Calculated properties

Q: What does HSE06 ΔSCF on r2SCAN geometries give for an In atom (neighbours O at 2.03, 2.16, 2.22 and 2.32 Å; H at 1.89 and 2.45 Å; nearest metal In at 3.13 Å; 1.89 Å from the defect) at an O vacancy holding two H (charge 0; as two H on metals; the missing O was bonded to 2 In and 1 Zn; nearest metals In at 2.0 Å, In at 2.4 Å, Zn at 3.2 Å, Ga at 3.3 Å and Ga at 3.6 Å) in InGaZnO4 in the amorphous phase (remark: not checked against measurements; a learned potential made the glass)?
A: The core-level In 3d binding-energy shift (relative to its element's mean in the defect-free film) is 0.06 eV.

Task: estimate the rev-vdW-DF2//r2SCAN+rVV10 result for the reaction O-H* + AlMe2Cl → O-AlMeCl* + CH4 (first ligand exchange) on hydroxylated monoclinic HfO2(-111), with 2.3 terminal OH and 2.3 bridging OH per nm² (1.31 nm² supercell) (remark: not checked against measurements).
Answer: adsorption energy before reaction (negative if bound) -2.20 eV, reaction energy (from the separated reactants to the separated products) -3.17 eV, reaction energy (from the separated reactants to the separated products, at the best site found) -3.42 eV, reaction energy (from the separated reactants to the adsorbed products, before desorption) -3.26 eV and desorption energy of the gaseous product 0.09 eV

Q: What does r2SCAN meta-GGA give for the Si_{Ga}–Al_{Ga} pair in β-gallium(III) oxide (charge state +1, at two Ga sites coordinated by 6 O at 1.94–2.07 Å and 4 O at 1.84–1.87 Å, respectively) (remark: such values missed their lab check)?
A: The initial-state O 1s binding-energy shift from the perfect crystal (one atom 0.9 Å from the defect's centre) is 0.32 eV, the initial-state O 1s binding-energy shift from the perfect crystal (mean over 2 atoms 2.1 Å from the defect's centre) is 0.07 eV, the initial-state O 1s binding-energy shift from the perfect crystal (one atom 2.2 Å from the defect's centre) is 0.70 eV, the initial-state O 1s binding-energy shift from the perfect crystal (mean over 2 atoms 2.8 Å from the defect's centre, the lower in value of 2 sorts there) is 0.30 eV, the initial-state O 1s binding-energy shift from the perfect crystal (mean over 2 atoms 2.8 Å from the defect's centre, the higher in value of 2 sorts there) is 0.85 eV and the initial-state O 1s binding-energy shift from the perfect crystal (one atom 3.5 Å from the defect's centre, the lower in value of 2 sorts there) is 0.12 eV.

Task: estimate the RPBE//PBE0-D3(BJ) result for the gas-phase reaction CHF3 → CF3 + H (remark: not checked against measurements).
Answer: reaction enthalpy at 298 K 409.3 kJ/mol

Q: What does transition-state theory on rev-vdW-DF2//r2SCAN+rVV10 (no better than guessing on published processes) give for the initial uptake of Mo(CO)6 with no inhibitor on Si(100)-(2×1), with one OH and one H on each dimer, and every OH on the same side of the row versus amorphous SiO2 with 4.1 OH per nm² (partial pressure of the precursor: 10 Pa) (remark: this method missed its lab check on sticking probabilities; first steps on ideal surfaces, not a film's selectivity; one patch of a glass that a learned potential made; the slab has a lower form; this approach missed its lab check on selectivity)?
A: The log10 of the uptake rate on hydroxylated Si over that on SiO2 (150 °C) is -4.1, the log10 of the uptake rate on hydroxylated Si over that on SiO2 (250 °C) is -3.3 and the log10 of the uptake rate on hydroxylated Si over that on SiO2 (350 °C) is -2.7.

Task: estimate the rev-vdW-DF2 result for the atomic O adsorbate on the Rh(111) slab (weakest-bound O at 5.3 atoms/nm² (3/cell), most stable site, others still adsorbed).
Answer: height of O above the clean surface's top atoms 1.32 Å, distance from O to the nearest Rh 2.00 Å, distance from O to the nearest other O of the layer 4.66 Å and Bader charge of O -0.70 e

Task: estimate the HSE06 on r2SCAN geometries result for Ti substituting for Al at the I1 intrinsic stacking fault on (0001) in aluminum nitride (P63mc) (defect charge of +1) (remark: not checked against measurements).
Answer: segregation energy (on the site nearest the fault plane, negative if bound, from the side of the polar fault on which the guest's energy is lower) 0.057 eV and segregation energy (on the lowest site near the fault, negative if bound, from the side of the polar fault on which the guest's energy is lower) 0.009 eV

Task: estimate the r2SCAN meta-GGA result for interstitial titanium diffusion in carbon (Fd-3m) (path: the lowest for long-range travel, charge 0) (remark: this method missed its lab check).
Answer: migration barrier at a hydrostatic volume change of -1.5% 1.533 eV, migration barrier at a hydrostatic volume change of +1.5% 1.522 eV, migration barrier at -2% biaxial strain in the (001) plane in the most favourable orientation 1.501 eV, migration barrier at +2% biaxial strain in the (001) plane in the most favourable orientation 1.477 eV, migration barrier at -1% strain under uniaxial stress along [110] in the most favourable orientation 1.647 eV and migration barrier at +1% strain under uniaxial stress along [110] in the most favourable orientation 1.639 eV

Q: What does r2SCAN meta-GGA give for the Ru(0001)/S/Ru(0001) sandwich (hcp Ru, 3.5 S atoms per nm²) (layers listed bottom to top, close-packed directions aligned) (remark: this method missed its lab check; an idealized interface; the parted faces rebuild)?
A: The work of separation (at the weakest cut) is 4.16 J/m².

Q: What does rev-vdW-DF2 give for the reaction ZnCl2(cr) = ZnCl2(g) (framework structure, space group Pna21, 4 formula units per primitive cell) (remark: this method missed its lab check on differences between like compounds)?
A: The change in zero-point energy on sublimation is -2.4 kJ/mol.

Q: What does r2SCAN meta-GGA give for an O atom (bonded to 3 In and 1 Ga at 1.96 to 2.28 Å) in a-InGaZnO (In:Ga:Zn = 4:1:1) (non-defective cell, melt-quench realization 3) (remark: such values missed their lab check; a learned potential made the glass)?
A: The quadrupole coupling C_Q of ¹⁷O is -1.65 MHz and the field-gradient asymmetry η is 0.48.

Task: estimate the HSE06+rVV10 on r2SCAN+rVV10 geometries result for one Fe adatom on free-standing monolayer 1T-PtSe2 with one Pt vacancy (remark: the same calculation in r2SCAN+rVV10 missed its lab check; may not be converged; the atom pulls one of the sheet's from its place; a much deeper state that heals the lattice may be missing).
Answer: binding energy (at its deepest site, against the free atom, positive if bound) 6.85 eV and energy relative to an adatom on the pristine sheet (at its deepest site) -5.36 eV

Q: What does r2SCAN+rVV10 give for oxygen-deficient ferroelectric o-phase HfO2 (Pca2_1), uncompensated, O-site vacancy fraction 1.56% ((001) film at -2% biaxial strain, Hf32O63 cell, uniform polarization reversal with oxygen crossing the cation planes, through Pbcm) (remark: this method missed its lab check; real films switch at far lower fields)?
A: The intrinsic coercive field from the path's steepest slope (forward) is 20.9 MV/cm and the intrinsic coercive field from the path's steepest slope (backward) is 21.2 MV/cm.

Q: What does r2SCAN-D4//ωB97X-D3(BJ) give for the gas-phase dissociative electron attachment e⁻ + HfEtCl3 → HfCl3 + C2H5⁻ (remark: not checked against measurements)?
A: The thermochemical threshold energy at 0 K is 3.41 eV.

Task: estimate the ωB97X-D3(BJ) result for the gas-phase insertion transition state [SiCl(CH3)3···SiCl2]‡ leading to CH3Si(CH3)2SiCl3 (on the singlet potential energy surface).
Answer: Si-Cl distance (breaking bond) 2.41 Å, Si-Cl Mayer bond order (breaking bond) 0.54, Si-Si distance (forming bond) 2.60 Å, Si-Si Mayer bond order (forming bond) 0.55, Si-Cl distance (forming bond) 2.27 Å and Si-Cl Mayer bond order (forming bond) 0.72

Task: estimate the harmonic transition-state theory on r2SCAN+rVV10//rev-vdW-DF2 result for the Mo(C2H5)F* fragmentation step giving MoF* + C2H5* on an Mo(110) slab (remark: the same calculation in rev-vdW-DF2 missed its lab check on barriers).
Answer: log10 of the forward rate constant in s⁻¹ (200 °C) 6.4, log10 of the forward rate constant in s⁻¹ (300 °C) 7.6, log10 of the forward rate constant in s⁻¹ (400 °C) 8.4 and log10 of the backward rate constant in s⁻¹ (300 °C, per site at unit coverages) 7.1

Q: What does ωB97M-V//ωB97X-D3(BJ) give for gaseous Mo(CO)3(NMe3) (name: tricarbonyl(trimethylamine)molybdenum) (remark: not checked against measurements)?
A: The adiabatic electron affinity is 0.52 eV.

Task: estimate the transition-state theory on HSE06-D3(BJ)//r2SCAN+rVV10 result for the reaction AsH3(g) + Cl* → AsH2* + HCl(g) (exchange with a surface group; the two bonds swap partners) at a surface Si atom on Cl-covered Si(110) (1.25 nm² cell) (remark: not checked against measurements; includes the strain of a crowded layer).
Answer: log10 of the rate of crossing the barrier in s⁻¹ (from the gas at 1 Torr, per free site, 400 °C) -20.8, log10 of the rate of crossing the barrier in s⁻¹ (from the gas at 1 Torr, per free site, 600 °C) -15.6, log10 of the rate of crossing the barrier in s⁻¹ (from the gas at 1 Torr, per free site, 800 °C) -12.3, log10 of the rate of crossing the barrier in s⁻¹ (from the gas at 1 Torr, per free site, 1000 °C) -10.0 and log10 of the rate constant of crossing the barrier in s⁻¹ (from the adsorbed state, 400 °C) -13.1

Task: estimate the r2SCAN+rVV10 + spin-orbit coupling result for S-site Ge in free-standing 2H-MoS2 single layer (remark: such values missed their lab check).
Answer: transition level above valence band (-1/-2) 2.05 eV, transition level below conduction band (-1/-2) -0.32 eV and transition level relative to the vacuum level (-1/-2) -4.07 eV

Q: What does r2SCAN-D4//ωB97X-D3(BJ) give for the metathesis reaction AlF3 + AlI3 → AlF2I + AlFI2 in the gas phase (remark: not checked against measurements)?
A: The reaction enthalpy at 298 K is 0.4 kJ/mol.

Task: estimate the PBE0-D3(BJ)/SMD//B3LYP-D4 with 12 explicit outer waters result for [Ru(H2O)6]³⁺(aq) + C2O4²⁻(aq) ⇌ [Ru(C2O4)(H2O)4]⁺(aq) + 2 H2O (ligand, in any protonation state: oxalate) (remark: the same calculation in ωB97M-V/SMD missed its lab check; the method's mean absolute error on like measurements is 2.2 log units).
Answer: log10 of the binding constant at 25 °C 13.9

Q: What does r2SCAN molecular dynamics give for the recoil ejection of C from the surface of bare WC(0001), ending in W (C sitting 1.35 Å below the top atom, 6-fold coordinated to substrate W, one run after a 12.58 eV kick straight out along the normal, lateral cell area 0.88 nm², 0 K)?
A: The force pulling the C back (at 33.83 fs) is 3.41 eV/Å, the force pulling the C back (at 40.21 fs) is 2.33 eV/Å, the force pulling the C back (at 49.88 fs) is 1.44 eV/Å, the force pulling the C back (at 62.4 fs) is 0.69 eV/Å and the force pulling the C back (at 74.99 fs) is 0.39 eV/Å.

Task: estimate the rev-vdW-DF2 + harmonic transition-state theory result for outward diffusion of O at the Al/Ni-terminated NiAl(110) surface (the most weakly bound atom of an adsorbed layer of 10.0 O atoms/nm² (7 per cell), with the others left on the surface, from its most stable site up to 2.15 Å deep to that on the surface) (remark: not checked against measurements; the saddle leads to a state with another adatom moved).
Answer: log10 of the rate constant in s⁻¹ (200 °C) 2.6, log10 of the rate constant in s⁻¹ (300 °C) 4.4 and log10 of the rate constant in s⁻¹ (400 °C) 5.6

Task: estimate the r2SCAN+rVV10 result for a free-standing (001) slab of tetragonal (P42/nmc) Hf0.5Zr0.5O2 with 8 cation layers (orientation referred to a 3.6 Å × 3.6 Å × 5.2 Å cell, cation planes alternately Hf and Zr, 2 surface O per 26 Å² on each face replaced with 2 F apiece) (remark: not checked against measurements; the film left that phase as it relaxed, and what it became depends on the search).
Answer: mean bond length in cation layer 1 (counted from the surface, mean of both faces) 2.149 Å, mean bond length in cation layer 2 (counted from the surface, mean of both faces) 2.140 Å, mean bond length in cation layer 3 (counted from the surface, mean of both faces) 2.160 Å and mean bond length in cation layer 4 (counted from the surface, mean of both faces) 2.155 Å

Q: What does transition-state theory on optB88-vdW//r2SCAN+rVV10 give for the reaction Ru(EtCp)2 → Ru(EtCp)* + EtCp* (Ru(EtCp)2 = bis(ethylcyclopentadienyl)ruthenium) at a full inhibitor layer of butanethiol (bound by BuSH → C4H9S* + ½ H2; 6.1 per nm²) on Cu(111) (clean surface) (1.48 nm² slab cell, gas phase at 10 Pa) (remark: not checked against measurements; a surface atom is drawn up, over an unknown barrier; from a constrained structure, not a true saddle; its electronic state is in doubt; the final products' energy is unknown; with estimated vibrations)?
A: The log10 of the net rate per site in s⁻¹, ignoring competing reactions (150 °C) is -44.1, the log10 of the net rate per site in s⁻¹, ignoring competing reactions (250 °C) is -35.8 and the log10 of the net rate per site in s⁻¹, ignoring competing reactions (350 °C) is -30.1.

Task: estimate the rev-vdW-DF2//r2SCAN+rVV10 result for the reaction HCl(g) → Cl(surface) + 1/2 H2(g) on initially bare cubic TaN(100), after adsorbing 7.8 Cl per nm² (0.77 nm² cell) (remark: not checked against measurements; r2SCAN+rVV10's magnetism here may be an artefact; the starting surface has a lower form).
Answer: mean reaction energy (from zero up to this coverage) -1.68 eV

Task: estimate the one-shot HSE06 on r2SCAN+rVV10 orbitals and geometries result for a free-standing ZrO2 slab (parent phase: polar orthorhombic Pca21, orientation: (110), cation layers: 8) (polar along c, each face carrying 3 H2O per 37 Å² surface cell) (remark: this method missed its lab check; sensitive to the arrangement of H; the k-mesh can miss a band edge).
Answer: ionisation energy (from the bulk band edge, mean of both faces) 6.62 eV

Q: What does DD-r2SCAN give for the Hg_{Si} defect in 4H-silicon carbide (P63mc) (Si(h) site, total magnetization 1 μ_B (q = -1) and 0 μ_B (q = -2))?
A: The mass-weighted displacement ΔQ between the charge states (-1/-2) is 1.02 amu^½ Å and the largest displacement of an atom between the charge states (-1/-2) is 0.06 Å.

Task: estimate the harmonic transition-state theory on optB88-vdW//rev-vdW-DF2 result for the formation of Al(N(CH3)2)(Cp)* and N(CH3)2* from Al(N(CH3)2)2(Cp)* on IrAl(110) terminated by both Al and Ir atoms (remark: the same calculation in rev-vdW-DF2 missed its lab check on barriers).
Answer: log10 of the forward rate constant in s⁻¹ (200 °C) 1.5, log10 of the forward rate constant in s⁻¹ (300 °C) 3.6, log10 of the forward rate constant in s⁻¹ (400 °C) 5.1, log10 of the backward rate constant in s⁻¹ (300 °C, per site at unit coverages) 3.7 and log10 of the reaction probability per collision from the gas (300 °C) 0.0

Task: estimate the DFT-LDA result for antiparallel-stacked bilayer PtSe2 (AbC CbA) (stacking listed bottom to top, anions in uppercase) (remark: not checked against measurements).
Answer: energy relative to AbC AcB stacking 141.79 meV per unit cell and interlayer spacing between the facing atomic planes 3.707 Å

Task: estimate the HSE06 on r2SCAN geometries result for a Zn atom (neighbours O at 1.92, 1.96 and 1.98 Å; nearest metal Zn at 2.74 Å; 1.99 Å from the defect) with the most spin in its sphere at an O vacancy (charge +1; the missing O was bonded to 4 Zn; nearest metals Zn at 2.0 Å, Zn at 2.1 Å, Zn at 2.2 Å, Zn at 3.2 Å and Zn at 3.3 Å) in a-InGaZnO (In:Ga:Zn = 1:1:4) (remark: a learned potential made the glass; this form is never the stable one in HSE06).
Answer: net s spin on the atom (in its PAW sphere) 0.055 electrons, net p spin on the atom (in its PAW sphere) 0.056 electrons and net d spin on the atom (in its PAW sphere) 0.003 electrons

Q: What does PBE0-D3(BJ)//ωB97X-D3(BJ) give for gaseous VF4 (name: vanadium tetrafluoride) (remark: not checked against measurements)?
A: The anion vertical detachment energy is 3.87 eV.